Simulation summary

compound & space group & method & result & measured \\
\hline
W3Se2Br12 & P-1 & r2SCAN+rVV10 & net magnetic moment 0.00 μB per atom & - \\
CaSO$_{4}$ & I4$_{1}$/a, #88 & r2SCAN & density 3.31 g/cm³; energy above competing phases 51 meV/atom; cohesive energy 5.07 eV/atom & CaSO4 (CaSO4 II (anhydrite), Cmcm): density = 2.96 g/cm³; CaSO4 (Cmcm): cohesive energy = 2887.8 kJ/mol (298 K, enthalpy of atomisation at 298.15 K) \\
MnO & I-4m2 & PBE+U & density 4.25 g/cm³ & MnO (Fm-3m): density = 5.39 g/cm³ (single crystal, 298 K) \\
Th$_{2}$O$_{3}$Se & P4/nmm, #129 & r2SCAN+rVV10 & density 9.76 g/cm³; energy above competing phases 4 meV/atom; cohesive energy 7.75 eV/atom & - \\
TiVNi & Cmcm, #63 & r2SCAN & density 6.43 g/cm³; energy above competing phases 48 meV/atom; cohesive energy 4.89 eV/atom; states at Fermi level 1.13 per eV per atom & - \\
RbNaPb$_{2}$Se$_{3}$ & C2, #5 & r2SCAN+rVV10 & formation energy -0.86 eV per atom & - \\
MnAg$_{2}$Au$_{2}$ & C2/m, #12 & PBE & density 12.81 g/cm³; energy above competing phases 43 meV/atom; cohesive energy 3.03 eV/atom; states at Fermi level 0.34 per eV per atom & - \\
NaAg$_{2}$PS$_{4}$ & I222, #23 & r2SCAN+rVV10 & volume 20.8 Å³ per atom & - \\
Os$_{8}$IrCu & R3m, #160 & PBE & net magnetic moment 0.00 μB per atom & - \\
Ba2LaRuO6 & C2/m & r2SCAN & theoretical least direct gap 1.30 eV & - \\
BiBr3 & P21/c & HSE06 & theoretical least direct gap 3.46 eV & - \\
Zr$_{6}$Rh$_{16}$Si$_{7}$ & Fm$\bar{3}$m, #225 & r2SCAN & net magnetic moment 0.00 μB per atom & - \\
ordered Mg$_{2.5}$Zn$_{0.5}$As$_{2}$ & C2, #5 & r2SCAN+rVV10 & theoretical band gap 0.87 eV & - \\
thallium iron oxide TlFeO3 & No. 62 & r2SCAN & shear modulus 69 GPa; Young's modulus 184 GPa & - \\
Cr$_{3}$B & Pm$\bar{3}$n, #223 & r2SCAN & volume 9.7 Å³ per atom & - \\
Rb$_{2}$Pt$_{3}$O$_{8}$ & R$\bar{3}$m, #166 & r2SCAN+rVV10 & formation energy -0.90 eV per atom & - \\